Simulation summary

Compound  Symmetry  Theory  Calculated bandgap [eV]  lab value
Ga3AlN4  Pm  GW (G₀W₀@PBEsol)  3.42  Al0.25Ga0.75N (alloy, amorphous): optical gap = 4.1 eV (film, from transmission cutoff near 300 nm, UV-visible transmission)